Simulation summary

formula, symmetry, case, method, result, experiment
Na5InO4, Pmmn, -, r²SCAN, density ρ 3.21 g/cc; decomposition energy ΔEd (compound minus competing phases) 6 meV per atom; energy of cohesion 3.48 eV atom⁻¹, -
cubic PbNi₄Tb, F-43m, -, r²SCAN, density ρ 11.31 g/cc; decomposition energy ΔEd (compound minus competing phases) 73 meV per atom; total density of states (TDOS) at EF 0.84 per eV per atom, -
cubic Th₃Ce, Pm-3m, -, PBE, density ρ 11.19 g/cc; decomposition energy ΔEd (compound minus competing phases) 4 meV per atom; energy of cohesion 5.81 eV atom⁻¹; total density of states (TDOS) at EF 1.69 per eV per atom, -
La6Mg22Al, Fm-3m, -, r²SCAN, density ρ 3.03 g/cc; decomposition energy ΔEd (compound minus competing phases) 49 meV per atom; energy of cohesion 2.34 eV atom⁻¹; total density of states (TDOS) at EF 0.84 per eV per atom, -
tetragonal CdClF, P4/nmm, -, r2SCAN+D4, density ρ 5.53 g/cc, -
L12 HfPt3, Pm-3m, no spin, r²SCAN, density ρ 19.78 g/cc; energy of cohesion 7.01 eV atom⁻¹; total density of states (TDOS) at EF 0.046 per eV per atom, -
GdBrCl2, C2/m, -, r2SCAN+rVV10, density ρ 3.96 g/cc; decomposition energy ΔEd (compound minus competing phases) 52 meV per atom; energy of cohesion 4.55 eV atom⁻¹, -
tetragonal Pt₂NiTi, I4/mmm, -, r²SCAN, density ρ 14.76 g/cc; decomposition energy ΔEd (compound minus competing phases) 16 meV per atom; energy of cohesion 5.98 eV atom⁻¹; total density of states (TDOS) at EF 0.54 per eV per atom, -
ZrCuAs2, P4/nmm, -, PBE, density ρ 7.37 g/cc; decomposition energy ΔEd (compound minus competing phases) 38 meV per atom; energy of cohesion 4.52 eV atom⁻¹; total density of states (TDOS) at EF 0.46 per eV per atom, -
Ho2RuPt, Fm-3m, -, r²SCAN, density ρ 13.18 g/cc; decomposition energy ΔEd (compound minus competing phases) 51 meV per atom; total density of states (TDOS) at EF 0.38 per eV per atom, -
cubic ZnLi₂Sb, F-43m, -, r²SCAN, density ρ 4.45 g/cc; decomposition energy ΔEd (compound minus competing phases) 297 meV per atom; energy of cohesion 2.04 eV atom⁻¹; total density of states (TDOS) at EF 0.70 per eV per atom, "density = 4.93 g/cm³ (CuHg2Ti type, Zn/Li disordered on two sites, X-ray diffraction)"
tetragonal YOCl, P4/nmm, -, r2SCAN+rVV10, density ρ 4.66 g/cc; decomposition energy ΔEd (compound minus competing phases) -111 meV per atom; energy of cohesion 6.34 eV atom⁻¹, -